DFT results

rhombohedral ordered Sr0.5Ca0.5TiF6 (space group R-3m, rhombohedral) was studied in DFT-HSE06 (remark: doubtful: the cell and its end members may not have kept one structure), where its E_mix (ref. SrTiF6 and CaTiF6, both R-3m) equals -1.656 meV/atom.